Task: estimate the r2SCAN+rVV10 result for a gain peak (mostly the O-C stretch of CH3 bonded to O) in the infrared difference spectrum (after less before, reacting groups only, field normal to the surface, 20 cm-1 line width) of the step Si-H* + SiPh(OMe)3 → Si-SiPh(OMe)2* + MeOH on H-passivated Si(100)-2×1 surface made up of H–Si–Si–H dimers (A_cell = 1.2 nm²) (remark: not checked against measurements; the product may have lower forms).
Answer: IR intensity gain per cell, expressed as a single line of equal peak height 36 km/mol

Q: What does r2SCAN+rVV10 give for a gain peak (mostly the O-H stretch of weakly hydrogen-bonded OH bonded to Si; the lower in wavenumber of 2 such) in the infrared difference spectrum (after less before, reacting groups only, field normal to the surface, 20 cm-1 line width) of the step Mg-O-H* + HfCl4 → Mg-O-HfCl3* + HCl (earlier: MgCp2 binds at O-H and loses Cp as CpH, then H2O replaces the grafted group's Cp with OH, releasing CpH) on SiO2(101) (α-cristobalite, 4.9 single silanols/nm²) (A_cell = 1.6 nm²) (remark: not checked against measurements; other bonds also changed, which the equation doesn't show; the product may have lower forms)?
A: The IR intensity gain per cell, expressed as a single line of equal peak height is 190 km/mol.

Q: What does r2SCAN+rVV10 give for a gain peak (mostly the antisymmetric C-H stretch of CH3 bonded to N; the higher in wavenumber of 2 such) in the infrared difference spectrum (after less before, reacting groups only, field normal to the surface, 20 cm-1 line width) of the step SiMe3(NMe2) → SiMe3* + NMe2* on β-Si3N4(0001) with no adsorbed species (A_cell = 1.5 nm²) (remark: not checked against measurements; the product may have lower forms)?
A: The IR intensity gain per cell, expressed as a single line of equal peak height is 9.4 km/mol.